bare C54-TiSi2(001), etch step HBr(g) → Br (on 1 Ti) + H (on 1 Si and 1 Ti) (HBr breaking its H-Br bond), 1.57 nm² cell; r²SCAN+rVV10 (remark: the surface is metastable, as it has a lower form); ZPE correction to the reaction energy (separated reactants → product): 0.05 eV
pristine Mo(110), reaction Hf(OiPr)4 → C12H27HfO4* + H* (by C-H scission; Hf(OiPr)4 = tetraisopropoxohafnium), 1.54 nm² cell; optB88-vdW//r²SCAN+rVV10 (remark: r2SCAN+rVV10 missed its lab check on barriers); activation barrier from the adsorbed state: 0.69 eV; ΔE_TS (vs. separated reactants): -2.68 eV
Si0.5Ge0.5(100), with OH on each dimer's Si and H on its Ge, on alternate sides of the row, reaction Ge-H* + aniline → Ge-NHPh* + H2, 1.22 nm² cell; HSE06-D3(BJ)//r²SCAN+rVV10 (remark: r2SCAN+rVV10 missed its lab check on barriers; one random arrangement of the alloy); activation barrier from the adsorbed state: 1.75 eV; ΔE_TS (vs. separated reactants): 0.92 eV
hydroxylated α-Al₂O₃(0001) with 15.3 bridge-bonded OH per nm², in which 10.2 OH per nm² have been substituted by Br, 1.37 nm² cell; r²SCAN+rVV10 (remark: a rebuilt layer, which a real surface needn't reach); mean QTAIM (Bader) atomic charge of added Br bonded to 1 Al: -0.78 e; average Br-Al distance for added Br with 1 bonded Al neighbors: 2.289 Å
monoclinic hafnia [P2₁/c, monoclinic], Fe in an interstitial position, charge +3, spin 3/2, about Ci symmetry, nucleus: O with 1 Fe at 1.84 Å and 3 Hf at 2.17 to 2.23 Å, 1.84 Å from the atom with the most spin, mean of 2 alike; HSE06; smallest-magnitude principal value of the ¹⁷O hyperfine tensor: -2.41 MHz; intermediate-magnitude principal value of the ¹⁷O hyperfine tensor: 3.51 MHz; ¹⁷O HFC principal value A_ii (greatest in magnitude): -6.68 MHz; A_iso^core(¹⁷O): -0.03 MHz
film of Hf₀.₅Zr₀.₅O₂ on SiO₂-covered Si(001), mean line of the regular O atoms inside the amorphous SiO2 on the channel's upper face in a stack; HSE06 ΔSCF (remark: one small model of the interface); O 1s BE (vs. Si VBM, calibrated to one measured peak): 531.98 eV
amorphous SiO2 with 4.1 OH per nm², reaction O-[C5H15N2Si]* + HfCl4 → O-HfCl3* + [C5H15N2Si]Cl at a full inhibitor layer of tris(dimethylamino)(methyl)silane (bound by SiMe(NMe2)3 + H* → SiC5H15N2* + C2H7N; 1.4 per nm²), less one molecule per cell,, 1.45 nm² cell, gas at 10 Pa; transition-state theory on r²SCAN+rVV10 (remark: not checked against measurements; one patch of a glass that a learned potential made; the slab has a lower form; with estimated vibrations); lg(A/s⁻¹) for the forward reaction of the adsorbed reactant, T = 250 °C: 13.1; log10 of the rate constant from the adsorbed state in s⁻¹ at 250 °C: -5.3
H interstitial (H_i) near the interface, m-HfO₂(001) on a-SiO₂, 6.3 Å into the amorphous SiO2 from interface 1, bonded to 1 O at charge +1, bonded to 1 Si at charge -1; r2SCAN (remark: one site in one model; its depth differs with its charge; the same calculation in HSE06 missed its lab check); effective correlation energy U for defect charge q = 0: -1.19 eV
HfZrO₄ (HZO) [Pc, monoclinic], C-on-O substitution adjacent to H in an interstitial position, polar orthorhombic phase, Hf and Zr in alternate (001) planes, charge +1, on the O site with 2 Zr at 2.04 to 2.16 Å and 1 Hf at 2.13 Å, atom: O with 1 C at 1.55 Å, 2 Zr at 2.16 to 2.27 Å and 1 Hf at 2.34 Å, 1.5 Å from the defect; PBEsol ΔSCF on r²SCAN geometries (remark: such values missed their lab check); O 1s BE shift referenced to the same crystallographic site in the pristine host: 1.69 eV; O 1s binding energy minus its site-averaged value in the defect-free lattice: 1.47 eV
CH₃CCH₂ adsorbed on the Co/Si-terminated CoSi(100) surface; rev-vdW-DF2; minimum adsorbate–surface C–Co distance: 2.08 Å; minimum adsorbate–surface C–Si distance: 1.90 Å; longest C–H bond in the adsorbed species: 1.10 Å; largest C-C bond length inside the adsorbate: 1.51 Å
isolated In⁰–W⁰ atom pair, lowest electronic state found, the interaction energy over the bare nuclei's repulsion; scalar-relativistic r²SCAN (remark: not checked against measurements); φ(r = 0.4 Å): 0.0617; φ(r = 0.45 Å): 0.0478; φ(r = 0.5 Å): 0.0377; φ(r = 0.6 Å): 0.0246; φ(r = 0.7 Å): 0.0164; φ(r = 0.8 Å): 0.0110
TiN (titanium mononitride) [Fm-3m, cubic], triangular-microfaceted close-packed step (B step) between N-terminated (111) terraces, unreconstructed, one layer high, from the vicinal (221) surface with terraces 8.6 Å wide, lowest-energy edge termination in PBEsol at midway chemical potentials, whose least coordinated atom is N with 3 neighbours, with 0.67 fewer N atoms per period than the crystal and its terraces would have, for the N atom with 4 neighbours within 2.53 Å; PBEsol; displacement u_⊥ from the bulk lattice site (normal to the vicinal plane, positive outwards): -0.13 Å; mean signed deviation of bond lengths from their bulk values: -3.9 %
gas-phase reaction HfCpCl3 → HfCpCl2 + Cl; a collision-limit estimate on r²SCAN-D4//PBE0-D3(BJ) (remark: not checked against measurements); upper bound on log10(k∞/s⁻¹) at 200 °C: -35.8; upper bound on log10(k∞/s⁻¹) at 300 °C: -26.4; upper bound on log10(k∞/s⁻¹) at 400 °C: -19.9
transition state for the gas-phase silylation reaction NbF₅ + SiH₄ → Nb(SiH₃)F₄ + HF, singlet path; ωB97X-D3(BJ); magnitude of the imaginary vibrational frequency: 513 cm⁻¹; r(Nb-H) for the shorter additional inter-reactant bond: 2.12 Å; Mayer bond order of the shorter additional Nb-H bond between the two reactants: 0.13; Nb···H separation in the longer of the additional bonds joining the reactants: 2.37 Å; Nb-H Mayer bond index for the longer of the additional bonds between the reactant fragments: 0.17; Σq_Hirshfeld (atoms of reactant 1): -0.11 e
an isolated pair of neutral Ne and Al atoms, lowest electronic state found, relative to the separate atoms; scalar-relativistic r²SCAN (remark: not checked against measurements; the basis may hold a barely bound electron too tightly); two-body interaction energy at 0.125 Å separation: 6872.8 eV
NiSi (nickel monosilicide) [Pnma, orthorhombic], nitrogen displaced off-center from the nickel lattice site; PBEsol (remark: not checked against measurements); formation energy relative to the most stable N site in the extreme Ni-rich limit, where a native defect has zero formation energy: 0.33 eV; formation energy relative to the most stable N site in the extreme Si-rich limit, where a native defect has zero formation energy: 0.00 eV; defect formation energy relative to the lowest-energy N site, with chemical potentials halfway between their extremes: 0.00 eV